Computed values

r2SCAN ΔSCF on HSE06 geometries gives an added Sb atom (bonded to 3 Si at 2.55 to 2.65 Å and 1 Hf at 3.34 Å; 0.3 Å into the Si from the interface) at a Si dangling bond (backed by three Si) with Sb in place of the Si (charge 0; 0.3 Å into the Si from the interface) in a stack of HfO2 on Si(001) (remark: atoms' shifts narrowly missed their lab check; one small model of the interface) a difference of the Sb 3d binding energy from that of gaseous SbH3 (the solid's counted from the valence band maximum of Si, and the gas's from the vacuum level) of -7.80 eV.